| crystal | space group | case | method | remark | workfunction [eV] |
|---|---|---|---|---|---|
| monoclinic AuSn₄Sb (001) | C2/c | 8.8 Å thick layer | r2SCAN | - | 4.19 |
| tetragonal Ca₄Mg₅Sc (110) | P4/mmm | 5.4 Å thick layer | r2SCAN | - | 3.08 |
| tetragonal HfRhNiZn (100) | I4̄m2 | 10.1 Å thick layer | PBEsol | - | 4.33 |
| monoclinic NbW₂S₅Te | Cm | two-dimensional crystal, 1L | mBEEF | doubtful | 5.52 |
| tetragonal CoAl₃ (100) | P4₂/mnm | 12.4 Å thick layer | LDA | - | 4.44 |
| MnFe2Al3 | P4/mmm | (101) surface, 8.1 Å film | r2SCAN | doubtful | 4.18 |
| monoclinic Pd₈SbSe₂ (100) | C2/m | 20.9 Å thick layer | HSE06 | doubtful: the k-mesh, or the interpolation on it, may be too coarse | 4.84 |
| tetragonal Mg₄CuZn (100) | I422 | 16.4 Å thick layer | mBEEF | - | 3.61 |